DFT results

Within GGA-PBEsol, AgRhYSi in #63 is found to have a magnetic moment per atom of 0.00 μB/atom. SbTe2F6 in P-1 was studied in r2SCAN+rVV10, where its magnetic moment per atom equals 0.00 μB/atom. Within r2SCAN+D4, GaSi$_{7}$Te$_{2}$ in #36 is found to have a magnetic moment per atom of 0.00 μB/atom. Bi$_{3}$Sr$_{6}$O in #42 was studied in r²SCAN, where its magnetic moment per atom equals 0.00 μB/atom. Within r²SCAN, Sc2ZrGa in P4/mmm (remark: the magnetic order is undecided) is found to have a magnetic moment per atom of 0.53 μB/atom. SnRh$_{6}$U in #123 was studied in r²SCAN, where its magnetic moment per atom equals 0.00 μB/atom. Within r²SCAN, Y6Mg3O2N2H2Se6 in P-1 is found to have a magnetic moment per atom of 0.00 μB/atom. RhPt$_{7}$O$_{15}$Cl in #146 was studied in B3LYP, where its magnetic moment per atom equals 0.00 μB/atom.